We ran transition-state theory on r2SCAN+rVV10 (no better than guessing on published processes) on the initial uptake of tetrakis(dimethylamido)hafnium after the inhibitor 2,2,6,6-tetramethyl-3,5-heptanedione (enol) (100 Pa; a full layer wherever it stays) on adsorbate-free W(110) against non-crystalline Si3N4 with 4.3 NH2 and 4.3 NH per square nanometre (precursor at 10 Pa) (remark: this method missed its lab check on sticking probabilities; first steps on ideal surfaces, not a film's selectivity; one patch of a glass that a learned potential made; the slab has a lower form; this approach missed its lab check on selectivity; uptake on W(110) may be too high) and found that its log10 of the ratio of the uptake rate on W(110) to that on Si3N4 at 150 °C is -11.2, its log10 of the ratio of the uptake rate on W(110) to that on Si3N4 at 250 °C is -9.5 and its log10 of the ratio of the uptake rate on W(110) to that on Si3N4 at 350 °C is -8.0.